Calculated properties

Calculations on thermal ALD of Cu on Cu(111) from Cu(hfac)(cod), then NH3, then H2 (doses: 10 Pa for 2 s then 100 Pa for 10 s then 100 Pa for 10 s, with 5 s purges, cod: 1,5-cyclooctadiene, hfac: hexafluoroacetylacetonate) with a mean-field microkinetic model on optB88-vdW//rev-vdW-DF2 (worse than guessing on published processes) (remark: this model missed its lab check; the precursor already loosens a ligand as it lands; the model has no sink for the precursor's carbon, so any that stays limits growth; no growth of Cu, with solid C favoured; that may be false, as this functional puts deposition too far uphill) yield a net Cu gain per ALD cycle at a substrate temperature of 100 °C of 0.097 atoms/nm² and a net Cu gain per ALD cycle at a substrate temperature of 200 °C of 0.051 atoms/nm².